DFT results

Q: What does DFT (PBEsol) give for HfC (space group P6̄m2)?
A: The ΔE_f is -0.3 eV atom⁻¹.
In the lab, HfC (Fm-3m) shows a formation enthalpy of -218.8 kJ/mol.